compound  symmetry  system  theory  remark  result
orthorhombic MgCo6AsP3  Amm2  (122) surface plane, terminated by P over AsP  r²SCAN  -  work function Φ 4.6 eV
cubic dysprosium oxide  -  Na(Dy), crystallographic site 8a located at 0, 0, 0  r2SCAN with HSE06 band edges  further charges may be stable  N_unpaired (excluding 4f, q = 0) 0.00; N_unpaired (excluding 4f, q = -1) 1; N_unpaired (excluding 4f, q = -2) 0.00
diamond cubic Si  Fd-3m  As on Si's site next to interstitial F  r²SCAN  -  (2+/0) thermodynamic transition level above the valence band edge 0.01 eV
monoclinic ordered BaTe0.5Se2.5  Cm  (001) surface plane, terminated by Te over BaSe2, from the bulk band edges  HSE06  -  electron affinity χ 3.6 eV
tetragonal garnet calcium metagermanate  -  V(O), frac. coords [0.07, 0.33, 0.03], Wyckoff symbol 16f  r2SCAN with HSE06 band edges  further charges may be stable  zero-phonon energy for hole capture at a centre of charge 0 2.62 eV; structural relaxation energy after a defect of charge 0 captures a hole 1.10 eV; mean phonon energy of the q → q + 1 hole-capture transition with q = 0 58 meV; S (Huang–Rhys, lower bound) for h⁺ capture at q = 0 19.0; classical hole capture barrier (q = 0) 0.53 eV; luminescence band maximum for radiative capture of a hole by the defect with charge 0 1.52 eV
AgCu2PSe4  I-42m  (110) surface, ending in AgPSe2 over Se, from the bulk band edges  r²SCAN  -  electron affinity χ 5.1 eV
triclinic La3Mo4O16F  P-1  Zr(La), Wyckoff site 2i, x = 0.22, y = 0.72, z = 0.38  r2SCAN with HSE06 band edges  further charges may be stable  zero-phonon energy for hole capture at a centre of charge 0 3.79 eV; structural relaxation energy after a defect of charge 0 captures a hole 1.21 eV; mean phonon energy of the q → q + 1 hole-capture transition with q = 0 75 meV; S (Huang–Rhys, lower bound) for h⁺ capture at q = 0 16.2; classical hole capture barrier (q = 0) 1.38 eV; luminescence band maximum for radiative capture of a hole by the defect with charge 0 2.58 eV
Sr2MgH6  P-3m1  (0001) surface, ending in Sr over 3 H, from the bulk band edges  r²SCAN  -  electron affinity χ 0.5 eV
orthorhombic Co7Ni3  Amm2  (115) surface plane, terminated by Co7Ni3 over Co7Ni3  r²SCAN  -  work function Φ 5.0 eV
rock-salt ScS  Fm-3m  (110) surface, ending in half a plane of ScS over ScS  r²SCAN  -  direction-averaged surface stress (tensile positive) 1.3 N/m
rhombohedral K8Na3Tl13  R-3m  (0001) surface plane, terminated by a half-occupied layer of Na over 3 Tl  r²SCAN  -  direction-averaged surface stress (tensile positive) 0.2 N/m
monoclinic cesium bis(fluorosulfonyl)imide  P21/c  (010) surface plane, terminated by O over O and SO2  r²SCAN  -  direction-averaged surface stress (tensile positive) 0.1 N/m
tetragonal ThCu2Si2  I4/mmm  -  r²SCAN  -  shortest Si–Si distance 2.39 Å; minimum Cu–Si interatomic distance 2.40 Å; minimum Th–Si interatomic distance 3.15 Å
sillimanite (Al2SiO5)  -  samarium replacing aluminum, site 4c at 0.15 0.25 0.36, in the growth that favours it most  r2SCAN with HSE06 band edges  -  ΔHf (EF = E_VBM + Eg/2) 3.02 eV
NaZnPO4  P21/c  Al on Zn's site, in the growth that favours it most  r2SCAN with HSE06 band edges  -  E_form at the VBM (q = +1) -3.27 eV; E_form at the VBM (q = -1) 7.60 eV
monoclinic ordered CuGa0.5Al0.5SeS  C2  (110) surface plane, terminated by Cu over S, Cu, Se and Al, from the bulk band edges  HSE06  -  electron affinity χ 3.7 eV
diamond-cubic germanium  Fd-3m  In(Ge)–S(Ge) pair  HSE06  a level of In_Ge–S_Ge(-1) may be missing; shallow levels aren't counted  minimum stable charge -1 e
orthorhombic Ca3C3Cl2  Cmcm  (100) surface plane, terminated by Ca3C3Cl2 over Ca3C3Cl2, from the bulk band edges  r²SCAN  -  electron affinity χ 2.4 eV
monoclinic Sr3P14  P21/c  Si(P), crystallographic site 4e at (0.38, 0.71, 0.73), synthesis conditions most favoring the defect  r2SCAN with HSE06 band edges  further charges may be stable  E_form at the VBM (q = +1) 0.75 eV; E_form at the VBM (q = 0) 1.57 eV; E_form at the VBM (q = -1) 2.37 eV
ScPSe4  P-1  -  r2SCAN+rVV10  -  layer height h from lowest to highest nucleus 5.19 Å; centre-to-centre layer separation in the crystal 6.91 Å; minimum interatomic separation between neighbouring layers 3.62 Å
tetragonal BeCN2  I-42d  (110) surface plane, terminated by N over BeC  r²SCAN  -  E_surf 0.3 J/m^2
coesite (silica)  -  B(Si), frac. coords [0.22, 0.41, 0.46], Wyckoff symbol 8f  r2SCAN with HSE06 band edges  further charges may be stable  number of unpaired spins in charge state 0 1; number of unpaired spins in charge state -1 0.00
orthorhombic PrSiP3  Pna21  (110) surface plane, terminated by a half-occupied layer of P over SiP, Pr, Pr, P, SiP (out of SiP2) and P, from the bulk band edges  r²SCAN  4f levels left out  electron affinity χ 3.8 eV
arsenopyrite-type RuSbTe  -  paired Sb-on-Te and Te-on-Sb antisites, charge: 0  r²SCAN  -  antisite pair formation energy (nearby sites) 0.02 eV